Computed values

crystal, symmetry, system, functional, remark, result
Li3AlGa2S3Se3, Cm, "(010) surface, 11.0 Å film", HSE06@PBE, -, calculated band gap 3.05 eV
Ce₂LaO₃, "P3̄m1, no. 164", "neutral Ce vacancy defect (Vac_Ce), 24-site supercell", DFT (PBEsol), -, mean outward shift of the defect site's first shell of neighbours 0.102 Å; largest shift of a host atom 0.126 Å
Ti2CuAl, Pmmm, -, SevenNet-l3i5 (machine-learned potential), -, lowest optical phonon at the zone centre (negative if imaginary) 126.7 cm⁻¹
wurtzite AlP, -, "(101̄0) surface, 16.7-Å-thick slab", PBEsol+D3, -, ionization potential 5.74 eV
ordered Cd₀.₂Hg₀.₈Se, "I4̄m2, no. 119", "(100) surface, 8.9-Å-thick slab", AM05, doubtful: it includes the strain energy of another functional's geometry, surface energy 0.22 J/m²
MnBi, P63/mmc, "(10-10) surface, 11.2 Å film", WC, -, surface energy 0.91 J/m²
ordered Al₀.₅Ga₀.₅Te₀.₂₅Se₀.₂₅S₀.₅, -, isolated sheet, HSE06@PBE, doubtful, electron affinity 3.79 eV
HfSiO4, I41/amd, "(110) surface, 9.3 Å film", r²SCAN+D3(BJ)-ATM, -, ionization potential 8.22 eV
InAgTe₂, "P4̄2₁m, no. 113", "(100) surface, 14.7-Å-thick slab", r²SCAN+D3(BJ), doubtful: it includes the strain energy of another functional's geometry, surface energy 0.21 J/m²
2H delafossite AgCoO₂, -, -, DFT (PBEsol), -, volume 10.7 Å³ per atom
Ni₂RuAl₃, "P3̄m1, no. 164", -, r2SCAN meta-GGA, doubtful: it includes the strain energy of another functional's geometry, formation energy -0.68 eV per atom
InBr, Cmcm, "sheet, 3 layers", DFT-LDA, -, cleavage energy 0.38 J/m²